Simulation summary

r2SCAN gives trigonal hafnium zirconium niobium sulfide (Hf₂ZrNbS₈) (space group P3̄m1) an electronic DOS in a window of about ±0.4 eV centered on the Fermi energy of 0.206 states/eV per atom. PET-OMat-S (machine-learned potential) gives CuMn7C2 (space group P4/mmm) an enthalpy of formation of 0.07 eV/atom. PBEsol predicts that orthorhombic lead iron niobium oxide (Pb₂FeNbO₆) (space group Pmm2) (spin-polarized, FM) has a unit-cell parameter a of 3.918 Å, a b lattice parameter of 8.076 Å, a c-axis lattice parameter of 4.002 Å, a density ρ of 8.644 g/cm^3 and a nearest-neighbor distance averaged over all atoms of 2.042 Å. When PbNb0.5Fe0.5O3 (alloy, rhombohedral perovskite, R3m) is measured, the density is 8.47 g/cm³ (ceramic, 298 K, X-ray density, X-ray diffraction). PBEsol predicts that monoclinic iron platinum boride (FePt₃B₄) (space group Pm) has an enthalpy of formation of -0.06 eV/atom.